With HSE06, we obtain for LiMgRhF6 (space group P4_2nm) a calculated direct gap E_g^dir of 4.54 eV and a calculated band gap in the presence of spin-orbit coupling of 4.46 eV.

Calculations on Mn15O20Br6 (space group Fm-3m) with r2SCAN+U yield an electron effective mass for density of states calculations of 6.0 m_e, a conduction band effective density of states N_c at 300 K of 3.7e+20 cm⁻³, a splitting between the lowest CB and the next like-spin CB of 0.00 eV, a hole eff. mass of 1.2 m_e, a hole DOS mass m_dh of 1.9 m_e and a N_V (300 K) of 6.3e+19 cm⁻³.

With r2SCAN+rVV10, we obtain for C14H16N2O6Zn (space group P-1) a mean atoms-in-molecules (AIM) basin volume for N of 12.9 Å3, a mean atoms-in-molecules (AIM) basin volume for H of 5.4 Å3, a mean atoms-in-molecules (AIM) basin volume for Zn of 9.1 Å3, a mean atoms-in-molecules (AIM) basin volume for C of 9.3 Å3 and a mean atoms-in-molecules (AIM) basin volume for O of 16.5 Å3.

Calculations on Mg2Al5 (space group C2/c) with r2SCAN yield an unscreened Drude plasma frequency ħω_p of 8.32 eV, a lowest of the three principal unscreened plasma energies of 7.68 eV, an energy of the lowest plasmon mode of 14.48 eV, a LSPR quality factor −ε′/ε″ (λ = 633 nm) of 2.5, a solar absorptance α_s (opaque) of 9 % and a VLT (10 nm film) of 11 %.